Q: What does ωB97X-D3(BJ) give for the protonolysis reaction HfI4(g) + HBr(g) → HfBrI3(g) + HI(g)?
A: The reacting Hf-I bond length in reactant 1 is 2.64 Å, the Mayer bond order (MBO) of the reactive Hf–I bond in the first reactant is 1.26, the q(Hf) (Hirshfeld, reactant 1) is 0.39 e, the internuclear distance of the reacting H–Br bond in the second reactant is 1.42 Å and the Mayer bond order of the second reactant's reacting hydrogen–bromine bond is 0.99.

Task: estimate the ωB97X-D3(BJ) result for the transition state of the gas-phase ligand exchange HfI4 + BCl3 → HfClI3 + BCl2I (singlet path, step 1 of 2).
Answer: d(Hf–I) for the bond broken by the reaction 2.74 Å, Mayer bond order of the Hf–I bond broken in the reaction 0.94, d(B–Cl) for the bond broken by the reaction 1.84 Å, Mayer bond order of the B–Cl bond broken in the reaction 1.00, hafnium–chlorine distance for the bond that the reaction forms 2.74 Å and Mayer bond order for the hafnium–chlorine bond established in the course of the reaction 0.36